formula & space group & system & method & remark & nearest-neighbour distance d$_{NN}$ of N (neighbour: O), charge +5 [Å] \\
\hline
WO$_{3}$ (tungstic oxide) & P2$_{1}$/c & N interstitial (N$_\text{i}$) & DD-RSH-CAM & this charge state isn't settled & 1.19 \\